Computed values

LAK predicts that CdHgSeTe (Pmm2) (remark: doubtful: the gap is so narrow that the bands may be crossed or inverted) has a computed lowest direct bandgap of 0.105 eV.